Computed values

Calculations on Ba3 S7 Ti2 (Cmmm) with r²SCAN + SOC yield a valence-band spin splitting Δv of 0.00 meV, a linear-in-k valence-band spin-splitting parameter of 0.00 eV Å, a spin splitting of the conduction band of 0.00 meV and a k-linear conduction-band spin-splitting coefficient of 0.00 eV Å. With r2SCAN, we obtain for Cu3 Pt3 Ti2 (R32) an imaginary part of the dielectric constant due to interband transitions at 0.5 eV of 29, an imaginary part of the dielectric constant due to interband transitions at 0.75 eV of 26, an imaginary part of the dielectric constant due to interband transitions at 1 eV of 23, an imaginary part of the dielectric constant due to interband transitions at 1.25 eV of 24, an imaginary part of the dielectric constant due to interband transitions at 1.5 eV of 25 and an imaginary part of the dielectric constant due to interband transitions at 2 eV of 24.